DFT results

DFT (LDA) run on KLiZrF6 [P312] (remark: without LO-TO splitting) finished: highest Γ-point phonon frequency = 586 1/cm
PET-OMAD-S (machine-learned potential) run on barium gallium arsenide BaGaAs [P3m1] (remark: without LO-TO splitting) finished: highest Γ-point phonon frequency = 172 1/cm
EAM (force field) run on CuAl2-type Ta2Ni, biaxially strained by -3% in the (001) plane (remark: without LO-TO splitting) finished: highest Γ-point phonon frequency = 285 1/cm
DFT-PBEsol run on RbBC [P63/mmc] (remark: without LO-TO splitting) finished: highest Γ-point phonon frequency = 795 1/cm